bare Cu(111) surface, reaction AlHMe2 → AlMe2* + H* (AlHMe2 = hydridodimethylaluminium), in-plane cell area 0.88 nm², pressure of the gas 10 Pa | transition-state theory on rev-vdW-DF2//r2SCAN+rVV10 (remark: this method missed its lab check on sticking probabilities; assumes that the H is carried off; no saddle was found) | log10 of the net rate per site in s⁻¹ at 150 °C, ignoring competing reactions 4.5 | log10 of the net rate per site in s⁻¹ at 250 °C, ignoring competing reactions 4.5 | log10 of the net rate per site in s⁻¹ at 350 °C, ignoring competing reactions 4.4 | log10 of the net rate per site in s⁻¹ at 450 °C, ignoring competing reactions 4.4
α-quartz silica (space group P3221, no. 154), Vac_O, charge -1, spin 1/2, about C1 symmetry, nucleus: O with 2 Si at 1.60 to 1.62 Å, 3.74 Å from the atom with the most spin | DD-PBE0 on HSE06 geometries (remark: a lower, rearranged state exists) | isotropic ¹⁷O hyperfine constant A_iso -8.54 MHz | ¹⁷O dipolar hyperfine coupling T (A∥ = a_iso + 2T) -0.78 MHz | C_Q(¹⁷O) -5.65 MHz | net spin within the atom's Voronoi cell 0.018 electrons
bare α-Al2O3(0001) slab, ordered monolayer of the carboxylic acid C19H38O2 (R-COOH → RCOO* + H*, R = octadecyl, H* on a surface anion), packing density 5.11 molecules/nm², 1 per supercell | optB88-vdW on rev-vdW-DF2 geometries (remark: not checked against measurements) | average reaction energy per adsorbate (uncoated surface and gas as reference, negative = favourable) -4.27 eV
iridium (Ir) (space group Fm-3m, no. 225), A-type step on the (111) surface, vicinal (335), 8.6 Å terraces, step height 1 ML, no reconstruction, Ir site with CN = 7 for r_cut = 3.25 Å | DFT-PBEsol | atomic shift from the bulk-truncated position perpendicular to the vicinal plane (positive toward the vacuum) -0.14 angstrom | average change from bulk in the lengths of bonds to neighboring atoms -2.3 % | mean energy of the filled d states (E_F set to zero) -2.85 eV
the aqueous oxidation of the Si-H bond of Si(GeH3)3-H (a cluster model of SiGe) by HO2⁻, 3 further explicit waters, etchant at 1 mol/L, multistep oxidation | LC-ωPBE-D3(BJ)/SMD//B3LYP-D4 (remark: this method missed its lab check) | reactant-complex free energy at 25 °C, referenced to the free reactants 18.3 kJ/mol | G_rel of the 1st TS (forming Si–O bond, 25 °C, zero at separated reactants) 43.6 kJ/mol | ΔG of the adduct intermediate with respect to the separate reactants at 25 °C 30.5 kJ/mol | Gibbs free energy of TS2 (H–O bond formation, Si–H and O–O bond cleavage) relative to the separated reactants at 25 °C 120.9 kJ/mol | Gibbs free energy change from the separated reactants to the product complex at 25 °C -409.2 kJ/mol
V_O + H near the Al2O3/Si(001) interface, 0.2 Å into the amorphous Al2O3 from interface 1, the upper (001) face of Si against Al2O3 | TASK (remark: one site in one model; a metastable level in HSE06; its depth differs with its charge; the same calculation in HSE06 missed its lab check) | E_t − E_v (0/-1), Si 0.52 eV
LiLaSn2 (space group Cmcm), r2SCAN structure, axes c < a < b | r2SCAN with spin–orbit coupling | product of bulk resistivity and electron mean free path for current along a, with constant mean free path 25.0 ×10⁻¹⁶ Ω m² | b-axis ρ₀λ figure of merit in the constant-mean-free-path approximation 78.8 ×10⁻¹⁶ Ω m² | product of bulk resistivity and electron mean free path for current along c, with constant mean free path 26.5 ×10⁻¹⁶ Ω m² | constant-mean-free-path ρλ (harmonic mean over the three principal axes) 33.1 ×10⁻¹⁶ Ω m²
bare (100) face of MgO, C atom (in C5H7O2; bonded to H and 2 C) of reacted acetylacetone (enol) (split into C5H7O2 (on Mg) and H (on O)), adsorption density 0.71 nm⁻² | HSE06 ΔSCF on r2SCAN+rVV10 geometries (remark: not checked against measurements; other products may be lower) | C 1s binding energy shift relative to C bonded to H and 2 C in gas-phase acetylacetone -1.82 eV